Calculated properties

Within r²SCAN, Fe2InPt8 (space group No. 12) is found to have an electrons per atom (filled shells, In 5p) of 2.3 and a band centre from the Fermi level (filled shells, In 5p) of -4.59 eV.